RPBE//r2SCAN+rVV10 predicts that the etch step HCl(g) → Cl (on 3 W) + H (on 3 W) (HCl breaking its H-Cl bond) on bare WC(0001), ending in W (A = 0.88 nm² per surface cell) (remark: not checked against measurements) has a product energy with respect to the separated reactants of -2.26 eV.
HSE06-D3(BJ)//r2SCAN+rVV10 gives the reaction MoOCl3* + H2 → MoHOCl2* + HCl on amorphous HfO₂ (6.7 OH nm⁻²) with co-adsorbed MoOCl₃ and Cl from MoOCl₄ dissociation (slab cell with a surface area of 1.19 nm²) (remark: not checked against measurements; one patch of a glass that a learned potential made; other bonds change too; the precursor's own reaction is doubtful; the reference surface relaxed to a lower form) a reaction energy from the separated reactants to the adsorbed products of 0.48 eV, an overall reaction energy, separated reactants to separated products of 0.81 eV and a gaseous product desorption energy of 0.32 eV.
r2SCAN+rVV10//rev-vdW-DF2 gives Al(CH₃)₃* + TiBr₄* → Al(CH₃)₃Br* + TiBr₃* on Al₃Ti(110) (Al termination) (remark: this method puts whole depositions too far uphill; may include the slab's own magnetism; the program warned about an electronic state) a Δ_rE for separately adsorbed species of 0.60 eV.
r2SCAN+rVV10 gives the reaction C2F3O2* → C2F3O* + O* at a full inhibitor layer of CF3COOH (bound by CF3COOH → C2O2F3* + ½ H2; 6.3 per nm²) on bare Ru(0001) (1.57 nm² cell) (remark: this method missed its lab check on layers' densities and losses; the products may lie far above their lowest places) a ΔE_r (products adsorbed on the surface) of 0.89 eV.
r2SCAN+rVV10//rev-vdW-DF2 predicts that the reaction SiCl* → Cl* + Si* on Si/Ti-terminated Ti5Si3(0001) (remark: not checked against measurements; run without spin, with rev-vdW-DF2's change with spin added; the program warned about an electronic state) has a Δ_rE for separately adsorbed species of -1.60 eV.
optB88-vdW//rev-vdW-DF2 gives the reaction Mo(NH2)Br3* → Mo(HBr)(NH)Br2* on Mo/N-terminated β-Mo2N(001) (remark: this method puts whole depositions too far uphill) a Δ_rE for separately adsorbed species of 2.35 eV.
optB88-vdW//rev-vdW-DF2 predicts that CH₃CCH₂* → CH₂CCH₂* + H* on Al/Rh-terminated RhAl(110) (remark: not checked against measurements) has a Δ_rE for separately adsorbed species of -0.12 eV.
rev-vdW-DF2//r2SCAN+rVV10 gives the reaction N-H* + MoCl5 → N-MoCl4* + HCl at a full inhibitor layer of butylamine (bound by BuNH2 → C4H11N*; 1.7 per nm²) on amorphous Si₃N₄ surface with 4.3 NH₂ nm⁻² and 4.3 NH nm⁻² (slab cell with a surface area of 1.16 nm²) (remark: not checked against measurements; its edge-sharing tetrahedra may be unusually reactive; one patch of a glass that a learned potential made; the slab has a lower form) a reaction energy from the separated reactants to the adsorbed products of -1.69 eV.
rev-vdW-DF2//r2SCAN+rVV10 predicts that the reaction [C4H12NSi]* + Ru(cymene)(chd) → [C4H12NSi]Ru(cymene)* + chd (Ru(cymene)(chd) = (1,3-cyclohexadiene)(p-cymene)ruthenium) at a full inhibitor layer of bis(dimethylamino)dimethylsilane (bound by SiMe2(NMe2)2 + H* → SiC4H12N* + C2H7N; 0.7 per nm²) on methylated a-SiO₂ representing SiOCH, with surface densities of 2.8 nm⁻² for Si-CH₃ and 1.4 nm⁻² for OH (slab cell with a surface area of 1.45 nm²) (remark: not checked against measurements; one patch of a glass that a learned potential made; the slab may have a lower form) has an overall reaction energy, separated reactants to separated products of 2.16 eV.
r2SCAN+rVV10 predicts that the reaction Mo(C6H6)2 → C12H11Mo* + H* (by C-H scission) on Cu2O(100) with 5.6 bridging OH per nm² (a model of copper's native oxide) (1.43 nm² cell) (remark: not checked against measurements; a structure isn't fully relaxed) has a reaction energy before product desorption, relative to the separated reactants, with the surface annealed of -1.10 eV.
RPBE//rev-vdW-DF2 gives the reaction SiFI* → SiF* + I* on Ni/Si-terminated NiSi(111) (remark: not checked against measurements; the surface itself rearranges; an adsorbate has partly split) a Δ_rE for separately adsorbed species of -0.84 eV.
rev-vdW-DF2 gives Al(C₂H₅)₃I* + TaI₄* → Al(C₂H₅)₂I* + Ta(C₂H₅)I₄* on Al₃Ta(110) (Al termination) (remark: this method puts whole depositions too far uphill) a Δ_rE for separately adsorbed species of 0.42 eV.
rev-vdW-DF2 gives the reaction MoH2Cp2* + O* → MoH2(cyclo[CCHCHCHCH])(Cp)* + OH* on Mo(110) (remark: this method puts whole depositions too far uphill) a Δ_rE for separately adsorbed species of -1.26 eV.
rev-vdW-DF2//r2SCAN+rVV10 predicts that the etch step *ReO3 + *Cl → ReO3Cl(g) (the Re is an adatom, and takes Cl from the terrace) on Re(0001) with 3.8×10¹⁴ cm⁻² Cl adsorbed on the terrace (A = 1.05 nm² per surface cell) (remark: not checked against measurements; other bonds change too) has a net reaction energy after product desorption of 3.79 eV, a ΔE_rxn (to adsorbed products) of 0.25 eV, an energy change on desorption of the gaseous product of 3.54 eV and a desorption energy of the gaseous product from its lowest adsorbed form found of 2.93 eV.
HSE06-D3(BJ)//r2SCAN+rVV10 predicts that the reaction Br* + H* → HBr(g) (recombinative desorption) at the two atoms of one dimer (Ge-Br and Ge-H) on otherwise adsorbate-free Si(001)-(2×1) (lateral cell area of 2.36 nm²) (remark: not checked against measurements) has a reaction energy including product desorption of 2.17 eV, a reaction energy with products still adsorbed of 1.70 eV and a ΔE_des of the gaseous product of 0.47 eV.
RPBE//rev-vdW-DF2 gives the elementary step Al(CH₃)₃I* → Al(CH₃)₃* + I* on the Al-terminated (110) surface of γ-TiAl (remark: this method puts whole depositions too far uphill) a Δ_rE for separately adsorbed species of -0.07 eV.
RPBE//r2SCAN+rVV10 predicts that the etch step *WF3 + *F → WF4(g) (the W is an adatom, and takes F from the terrace) on W(110) with 3.5×10¹⁴ cm⁻² F adsorbed on the terrace (A = 1.13 nm² per surface cell) (remark: not checked against measurements; a structure isn't fully relaxed) has a net reaction energy after product desorption of 3.42 eV and an energy change on desorption of the gaseous product of 3.23 eV.
rev-vdW-DF2 gives the reaction NH2NH* → NHNH* + H* on Cu(111) (remark: not checked against measurements) a Δ_rE for separately adsorbed species of 0.73 eV.
RPBE//rev-vdW-DF2 predicts that H atom transfer from adsorbed CH₂CCHCCH₂ to the Al-terminated θ-CuAl₂(001) surface, leaving CH₂CCHCCH* (remark: not checked against measurements) has a Δ_rE for separately adsorbed species of 0.68 eV.
RPBE//r2SCAN+rVV10 predicts that the reaction Mo(cht)(CO)3 → C10H7MoO3* + H* (by C-H scission, on the surface's metal atoms; Mo(cht)(CO)3 = tricarbonyl(cycloheptatriene)molybdenum) on bare TiN(100) (1.16 nm² cell) (remark: not checked against measurements) has a reaction energy from the separated reactants to the adsorbed products of 1.30 eV.
optB88-vdW//rev-vdW-DF2 gives adsorbed SiCH₃ + adsorbed H → adsorbed CH₄ + adsorbed Si over Ir(111) (remark: not checked against measurements) a Δ_rE for separately adsorbed species of 0.81 eV.
optB88-vdW//rev-vdW-DF2 predicts that dissociation of adsorbed WI₂ into WI* and I* on Si-terminated t-WSi₂(112) (tetragonal) (remark: this method puts whole depositions too far uphill) has a Δ_rE for separately adsorbed species of -0.12 eV.
r2SCAN+rVV10 gives the reaction GeCl2(g) → GeCl2* (addition to dangling bonds; the Ge atom bridges the two sites) at two neighbouring rebonded atoms at a step's foot (bare Si and bare Si) on otherwise H-passivated Si(001)-2×1 surface with rebonded SB steps (lateral cell area of 4.73 nm²) (remark: not checked against measurements; other bonds change too) an E_rxn (product vs. separated reactants) of -2.19 eV.
rev-vdW-DF2 predicts that the reaction CHNC(CH3)NC* + O* → CNC(CH3)NC* + OH* on Rh(111) (remark: not checked against measurements) has a Δ_rE for separately adsorbed species of -0.04 eV.